Simulation summary

| Formula | Space group | Method | Remark | Electron effective mass [electron masses] |
|---|---|---|---|---|
| Al7GaAs8 | Pm | LDA | doubtful | 0.33 |